{"compound": "MnFe5", "space_group": "Amm2", "method": "Meep, on r²SCAN", "wire-grid polarizer extinction ratio at 193 nm [dB]": 8.6, "WGP transmittance at 193 nm [%]": 22}
{"compound": "Sr2GaNbO6", "space_group": "I4/m, tetragonal", "method": "Meep, on r²SCAN+U with the gap of HSE06", "wire-grid polarizer extinction ratio at 193 nm [dB]": 42.7, "WGP transmittance at 193 nm [%]": 28}
{"compound": "Na5Gd4Si4O16F", "space_group": "I-4, tetragonal", "method": "Meep, on r²SCAN with the gap of HSE06", "wire-grid polarizer extinction ratio at 193 nm [dB]": 0.4, "WGP transmittance at 193 nm [%]": 93}
{"compound": "Mg3NiO4", "space_group": "Pm-3m, cubic", "method": "Meep, on r²SCAN with the gap of HSE06", "wire-grid polarizer extinction ratio at 193 nm [dB]": 18.8, "WGP transmittance at 193 nm [%]": 27}
{"compound": "Sr2Pd3Bi5", "space_group": "Ibam, orthorhombic", "method": "Meep, on r²SCAN+rVV10", "wire-grid polarizer extinction ratio at 193 nm [dB]": 13.9, "WGP transmittance at 193 nm [%]": 27}
{"compound": "MgSbF5", "space_group": "C2/c, monoclinic", "method": "Meep, on r²SCAN with the gap of HSE06", "wire-grid polarizer extinction ratio at 193 nm [dB]": 10.0, "WGP transmittance at 193 nm [%]": 51}
{"compound": "BaGeS3", "space_group": "P21/c, monoclinic", "method": "Meep, on r²SCAN with the gap of HSE06", "wire-grid polarizer extinction ratio at 193 nm [dB]": 36.4, "WGP transmittance at 193 nm [%]": 20}
{"compound": "Cr2Ta2O11", "space_group": "R-3m, rhombohedral", "system": "gap: HSE06, wavelength: 193, period: 100, width: 30, height: 150", "method": "an index that was given by hand", "remark": "with an index that was given by hand", "wire-grid polarizer extinction ratio at 193 nm [dB]": 31.1, "WGP transmittance at 193 nm [%]": 28, "index of refraction of the film at 193 nm": 2.01, "film k at 193 nm": 1.35}
{"compound": "palladium diantimonide (PdSb2)", "space_group": "Pa-3, cubic", "method": "Meep, on r²SCAN", "wire-grid polarizer extinction ratio at 193 nm [dB]": 15.1, "WGP transmittance at 193 nm [%]": 27}
{"compound": "PaV3O6", "space_group": "R3, rhombohedral", "method": "Meep, on r²SCAN+U with the gap of HSE06", "wire-grid polarizer extinction ratio at 193 nm [dB]": 24.5, "WGP transmittance at 193 nm [%]": 28}
{"compound": "InAl2N3", "space_group": "P63mc, hexagonal", "method": "Meep, on r²SCAN with the gap of HSE06", "wire-grid polarizer extinction ratio at 193 nm [dB]": 24.6, "WGP transmittance at 193 nm [%]": 27}
{"compound": "Ca3Ga3Al", "space_group": "C2/m, monoclinic", "method": "Meep, on r²SCAN", "wire-grid polarizer extinction ratio at 193 nm [dB]": 11.6, "WGP transmittance at 193 nm [%]": 26}
{"compound": "Ba3ZnO", "space_group": "Pm-3m", "method": "Meep, on r²SCAN", "wire-grid polarizer extinction ratio at 193 nm [dB]": 2.0, "WGP transmittance at 193 nm [%]": 22}
{"compound": "LaBO3", "space_group": "Pnma", "method": "Meep, on r²SCAN with the gap of HSE06", "wire-grid polarizer extinction ratio at 193 nm [dB]": 0.2, "WGP transmittance at 193 nm [%]": 96}
{"compound": "SrNiGe2", "space_group": "Cmcm", "method": "Meep, on r²SCAN", "wire-grid polarizer extinction ratio at 193 nm [dB]": 17.6, "WGP transmittance at 193 nm [%]": 28}
{"compound": "copper metavanadate (CuV2O6)", "space_group": "P-1, triclinic", "system": "gap: G0W0, wavelength: 193, period: 100, width: 30, height: 150", "method": "Meep, on r²SCAN+U with the gap of VASP's G0W0@r²SCAN", "wire-grid polarizer extinction ratio at 193 nm [dB]": 29.2, "WGP transmittance at 193 nm [%]": 27}